Compound & Symmetry & System & Method & Largest lasting moment of a d shell in the paramagnet [μB] & Largest instantaneous moment of a d shell [μB] & Mass enhancement of the quasiparticles \\
\hline
D019 WCo3 & P63/mmc & +3% biaxial strain in the (10-10) plane, other dimensions held & PBEsol+DMFT & 0.292 & 1.493 & 1.604 \\